{"compound": "Mg1 N4 Sc2 Ta1", "space_group": "P2/m", "system": "tungsten substituting for tantalum (WTa), substituted fraction x = 1/4", "method": "PET-MAD-S 1.6 (machine-learned potential)", "substitution energy E_sub [eV]": 2.35}
{"compound": "Ti2RuNiGe2", "space_group": "Pmn21", "system": "In substituting for Ge (next to 1 Ni, 3 Ru and 5 Ti), 1 in 8", "method": "vdW-DF2", "remark": "doubtful: it includes the strain energy of another functional's geometry", "substitution energy E_sub [eV]": 1.80}
{"compound": "Cu3 P1 S1 Se3", "space_group": "Cm", "system": "tellurium substituting for selenium (TeSe) (site 1 of 2), substituted fraction x = 1/12", "method": "MACE-MPA-0 (machine-learned potential)", "substitution energy E_sub [eV]": 0.35}
{"compound": "ilmenite-type magnesium metagermanate", "system": "ruthenium substituting for germanium (RuGe), substituted fraction x = 1/8", "method": "DFT (PBEsol)", "substitution energy E_sub [eV]": 3.22}
{"compound": "GdCo9Si2", "space_group": "I41/amd", "system": "Ni substituting for Co (12-fold site), 1 in 18", "method": "DFT (PBEsol)", "substitution energy E_sub [eV]": -0.27}
{"compound": "Cd4S3Se", "space_group": "P-4m2", "system": "In substituting for Cd (next to 2 S and 2 Se), 1 in 16", "method": "r2SCAN meta-GGA", "substitution energy E_sub [eV]": 0.88}
{"compound": "Au1 Ba2 In1 O4", "space_group": "P4/mmm", "system": "thallium substituting for indium (TlIn), substituted fraction x = 1/4", "method": "PET-OMat-S (machine-learned potential)", "substitution energy E_sub [eV]": 2.64}
{"compound": "ordered PbSe₀.₂₅Te₀.₇₅", "space_group": "Pmmm", "system": "antimony substituting for lead (SbPb) (site 2 of 3), substituted fraction x = 1/16", "method": "optB86b-vdW", "remark": "doubtful: it includes the strain energy of another functional's geometry", "substitution energy E_sub [eV]": 1.02}
{"compound": "La2 N1 Sn1 Y1", "space_group": "P2/m", "system": "zirconium substituting for yttrium (ZrY), substituted fraction x = 1/6", "method": "mBEEF", "remark": "doubtful: it includes the strain energy of another functional's geometry", "substitution energy E_sub [eV]": 0.73}
{"compound": "Ta2Te3", "system": "S substituting for Te (site 1 of 3) in a sheet, 1 in 18", "method": "MACE-MPA-0 (machine-learned potential)", "substitution energy E_sub [eV]": -0.87}
{"compound": "Mg2Si2P3As", "space_group": "C2", "system": "Bi substituting for As, 1 in 8", "method": "r²SCAN+D3(BJ)", "remark": "doubtful: it includes the strain energy of another functional's geometry", "substitution energy E_sub [eV]": 1.54}
{"compound": "Ba1 Cu2 In1", "space_group": "R-3m", "system": "tin substituting for indium (SnIn), substituted fraction x = 1/8", "method": "r2SCAN meta-GGA", "substitution energy E_sub [eV]": -0.37}
{"compound": "Al1 Ta1 Ti1 W1", "space_group": "F-43m", "system": "niobium substituting for titanium (NbTi), substituted fraction x = 1/8", "method": "BEEF-vdW", "substitution energy E_sub [eV]": 0.63}
{"compound": "tin ditelluride (SnTe₂)", "space_group": "P6₃mc", "system": "antimony substituting for tellurium (SbTe) (site 1 of 2), substituted fraction x = 1/16", "method": "HSE06 hybrid DFT", "remark": "doubtful: it includes the strain energy of another functional's geometry", "substitution energy E_sub [eV]": 0.16}
{"compound": "wurtzite zinc sulphide", "system": "zirconium substituting for zinc (ZrZn), substituted fraction x = 1/18", "method": "HSE06 hybrid DFT", "remark": "doubtful: it includes the strain energy of another functional's geometry", "substitution energy E_sub [eV]": 1.02}
{"compound": "Lu1 O8 Sc1 Ta2", "space_group": "P2", "system": "molybdenum substituting for tantalum (MoTa) (site 2 of 2), substituted fraction x = 1/4", "method": "r2SCAN meta-GGA", "substitution energy E_sub [eV]": 4.03}
{"compound": "beta-Ti3Au", "space_group": "Pm-3n", "system": "Hf substituting for Ti, 1 in 24", "method": "r2SCAN meta-GGA", "substitution energy E_sub [eV]": 0.25}
{"compound": "C2 Hf3 Si1", "space_group": "P6₃/mmc", "system": "molybdenum substituting for hafnium (MoHf) (3-fold site), substituted fraction x = 1/18", "method": "r2SCAN meta-GGA", "substitution energy E_sub [eV]": 1.56}
{"compound": "BaP2O4H4", "space_group": "Ccce", "system": "F substituting for O, 1 in 16", "method": "rVV10", "substitution energy E_sub [eV]": 1.53}
{"compound": "Ga1 Ge1 Mn1", "space_group": "P4/nmm", "system": "titanium substituting for manganese (TiMn), substituted fraction x = 1/8", "method": "r2SCAN meta-GGA", "remark": "doubtful: it includes the strain energy of another functional's geometry", "substitution energy E_sub [eV]": -1.09}
{"compound": "C8 Si5 Ti3", "space_group": "Cm", "system": "phosphorus substituting for silicon (PSi) (site 5 of 5), substituted fraction x = 1/10", "method": "mBEEF", "remark": "doubtful: it includes the strain energy of another functional's geometry", "substitution energy E_sub [eV]": 1.02}
{"compound": "Al2 Be1 N4 Si1", "space_group": "I-42m", "system": "cadmium substituting for aluminum (CdAl), substituted fraction x = 1/16", "method": "DFT (PBEsol)", "substitution energy E_sub [eV]": 6.19}
{"compound": "C3 Si2 W1", "space_group": "P3m1", "system": "boron substituting for carbon (BC) (next to 4 Si), substituted fraction x = 1/12", "method": "BEEF-vdW", "remark": "doubtful: it includes the strain energy of another functional's geometry", "substitution energy E_sub [eV]": 1.39}
{"compound": "C1 Cr1 N5 Nb5", "space_group": "Pm", "system": "tantalum substituting for niobium (TaNb) (site 2 of 5), substituted fraction x = 1/10", "method": "optB88-vdW", "remark": "not the ground state; doubtful: it includes the strain energy of another functional's geometry", "substitution energy E_sub [eV]": -0.09}
{"compound": "Ag2 Cl1 F2", "space_group": "Fddd", "system": "selenium substituting for chlorine (SeCl), substituted fraction x = 1/6", "method": "r2SCAN meta-GGA", "substitution energy E_sub [eV]": 1.27}
{"compound": "famatinite-type Cu₃AsSe₄", "system": "chromium substituting for arsenic (CrAs), substituted fraction x = 1/4", "method": "PET-OMat-S (machine-learned potential)", "substitution energy E_sub [eV]": -0.58}
{"compound": "C1 N2 Ti2 V1", "space_group": "I4mm", "system": "phosphorus substituting for carbon (P_C), substituted fraction x = 1/5", "method": "HSE06 hybrid DFT", "remark": "doubtful: it includes the strain energy of another functional's geometry", "substitution energy E_sub [eV]": 2.46}
{"compound": "Co2HfSi2", "space_group": "I4/mmm", "system": "Zr substituting for Hf, 1 in 5", "method": "MACE-MPA-0 (machine-learned potential)", "substitution energy E_sub [eV]": -0.26}
{"compound": "YRu2CP", "space_group": "C2/c", "system": "Sr substituting for Y, 1 in 6", "method": "HSE06 hybrid DFT", "substitution energy E_sub [eV]": 1.94}
{"compound": "BaMg2Si2", "space_group": "I4/mmm", "system": "La substituting for Ba, 1 in 5", "method": "r²SCAN+SOC", "substitution energy E_sub [eV]": -0.16}
{"compound": "Ga1 Ni5 Se8", "space_group": "I-4m2", "system": "nitrogen substituting for selenium (NSe) (next to 1 Ga and 3 Ni), substituted fraction x = 1/16", "method": "DFT (PBEsol)", "substitution energy E_sub [eV]": 1.85}
{"compound": "Ga4 Ni1 Sc1", "space_group": "P2₁/m", "system": "indium substituting for gallium (InGa) (2-fold site), substituted fraction x = 1/16", "method": "r2SCAN meta-GGA", "substitution energy E_sub [eV]": 0.54}